Simulation summary

LDA gives NbRhPtPd [#99] (remark: doubtful: it includes the strain energy of another functional's geometry) a ΔE$_{f}$ of -0.33 eV atom⁻¹.
LDA predicts that CrFe2Si3 [Cmmm] (remark: doubtful: it relaxed to a cell whose proportions differ from the given one's by over 8%) has a ΔE$_{f}$ of -0.33 eV atom⁻¹.
PBEsol predicts that LaCoAl4 [Cmcm] has a ΔE$_{f}$ of -0.50 eV atom⁻¹.
PBEsol predicts that Au3Cu4In2 [C2/m] has a ΔE$_{f}$ of -0.06 eV atom⁻¹.